r2SCAN on HSE06 geometries gives a Rh interstitial defect in GaN (charge +1, spin 1, about C3v symmetry, nucleus: Ga with 4 N at 1.94 to 1.96 Å, 3.95 Å from the atom with the most spin, mean of 3 alike) a quadrupole coupling eQVzz/h of ⁶⁹Ga of 7.11 MHz and a net spin on the atom (in its Voronoi cell) of 0.011 electrons.